{"compound": "(0001) face of bare ruthenium", "system": "ordered monolayer of the carboxylic acid C11H5F17O2 (R-COOH → RCOO* + ½ H2, R = 1H,1H,2H,2H-perfluorodecyl), areal density 2.65 nm⁻², 1-molecule supercell", "method": "optB88-vdW on rev-vdW-DF2 geometries", "remark": "not checked against measurements", "reaction energy per molecule relative to the uncoated surface and gas-phase molecules (negative = favorable) [eV]": -2.50}
{"compound": "In-Ga-Zn oxide (amorphous, 3:1:1 metal atomic ratio)", "system": "O atom (bonded to 2 In and 1 Zn; 2.52 Å from the defect) at interstitial H (charge -1; as H on metal; nearest metals Zn at 1.7 Å, In at 1.9 Å, Zn at 2.3 Å, In at 2.7 Å and In at 3.3 Å)", "method": "HSE06 on r2SCAN geometries", "remark": "such values missed their lab check; a learned potential made the glass; usually not the lowest form at this charge; includes a lasting rearrangement of the glass", "¹⁷O NMR quadrupolar coupling parameter C_Q [MHz]": 3.98}
{"compound": "IGZO", "space_group": "#10", "system": "Ag(Ga) center, Ga and Zn ordered in rows, charge -1, spin 1/2, about Cs symmetry, nucleus: O with 1 Ga at 1.82 Å, 2 Zn at 1.92 to 2.13 Å and 1 Ag at 2.22 Å, 2.22 Å from the atom with the most spin, mean of 2 alike", "method": "HSE06", "remark": "the sign means little, as η is near 1", "¹⁷O quadrupolar coupling constant CQ [MHz]": 3.04, "electric field gradient asymmetry parameter": 0.96}
{"compound": "amorphous In-Zn mixed oxide with a molar In-to-Zn ratio of 1:1", "system": "Zn atom (bonded to 4 O at 1.86 to 2.05 Å), defect-free quenched configuration #1", "method": "r2SCAN with semicore states", "remark": "such values missed their lab check; a learned potential made the glass", "electric quadrupole interaction constant C_Q(⁶⁷Zn) [MHz]": -18.8}
{"compound": "otherwise hydrogen-terminated Si(001) 2x1 surface", "system": "reaction PH3(g) → PH2* + H* (dissociative adsorption) at the two atoms of one dimer (bare Si and bare Si), cell cross-section 2.36 nm² parallel to the surface", "method": "r2SCAN+rVV10", "new P-Si bond length in the product [angstrom]": 2.27, "new H-Si bond length in the product [angstrom]": 1.49}
{"compound": "coincidence interface of Cu(111) with N-terminated TiN(111)", "system": "4:3 lattice match, 30° rotation, strains of -2.4% and -2.4% in TiN", "method": "r2SCAN+rVV10", "remark": "not checked against measurements; an idealized interface", "work of separation for cleavage within the Cu, with its interfacial layer left attached [J m-2]": 4.06}
{"compound": "SiO2/4H-SiC (polar faces)", "system": "C atom (bonded to 4 Si at 1.85 to 1.90 Å; 3.2 Å from the defect's centre; 1.4 Å into the 4H-SiC from the interface at the Si face (0001) of 4H-SiC) at Si on C's site (charge 0; 1.1 Å into the 4H-SiC from the interface at the Si face (0001) of 4H-SiC) in a stack", "method": "PBEsol ΔSCF on HSE06 geometries", "remark": "atoms' shifts narrowly missed their lab check; one small model of the interface", "C 1s chemical shift relative to the same atom in the absence of the defect [eV]": -0.08, "initial-state term of ΔEB(C 1s) relative to the same atom in the defect-free model [eV]": -0.05, "final-state (screening) contribution to the C 1s binding energy shift relative to the same atom in the defect-free structure [eV]": -0.03}
{"compound": "Ta on Pt's site in free-standing monolayer 1T-PtSe2", "method": "dielectric-dependent range-separated hybrid r2SCAN", "remark": "such values missed their lab check", "transition level ε(+/0) measured from the VBM [eV]": 1.34, "transition level ε(+/0) measured down from the CBM [eV]": 1.13, "ε(+1/0) vs. vacuum [eV]": -5.10, "transition level ε(0/−) measured from the VBM [eV]": 2.19, "transition level ε(0/−) measured down from the CBM [eV]": 0.28, "ε(0/-1) vs. vacuum [eV]": -4.25}
{"compound": "the aqueous reaction CH3C(O)OOH + GeH(OH)(SiH3)2 → CH3COOH + GeH(OH)(SiH3)(OSiH3)", "system": "undissociated molecules at 1 mol/L in pure water, no explicit solvent", "method": "PBE0-D3(BJ)/SMD//B3LYP-D4", "remark": "checked against only a few measurements", "Gibbs free energy of reaction at 25 °C [kJ mol⁻¹]": -426.2}
{"compound": "Al3O3N (amorphous)", "system": "one He atom, limiting constriction of one cell, 4 Al/1 N/3 O ring, centered 1.7 Å from the closest atom of the pristine network, d_min(He–Al) = 1.87 Å", "method": "rev-vdW-DF2 on r2SCAN+rVV10 geometries", "remark": "not checked against measurements; a learned potential made the glass", "overall permeation barrier along the optimal minimum-energy path (MEP) through the glass, referenced to the isolated gas species [eV]": 1.92, "diffusion barrier (highest point on the lowest-barrier path through the glass, relative to the lowest-energy site) [eV]": 1.54}
{"compound": "Mo3Si(110) slab with one F atom substituted at the Mo site 2.4 Å below its Si-terminated surface", "method": "rev-vdW-DF2", "F height above the topmost atoms of the clean surface [angstrom]": -2.12, "displacement Δr of F from its nominal lattice site [angstrom]": 0.27, "nearest F–Si separation [angstrom]": 1.85, "nearest F–Mo separation [angstrom]": 2.18, "Bader effective charge of F [e]": -0.88, "maximum host-atom displacement [angstrom]": 0.46}
{"compound": "wurtzite ZnO with gallium substituted on 4.17% of cation sites and a compensating cation-vacancy concentration of 2.08% of cation sites", "system": "σ = 0, single SQS configuration, Zn45Ga2O48", "method": "PBEsol", "remark": "the same calculation in r2SCAN+rVV10 missed its lab check", "high-frequency relative permittivity ε∞ perpendicular to c": 5.15, "ion-clamped dielectric constant parallel to c": 5.19}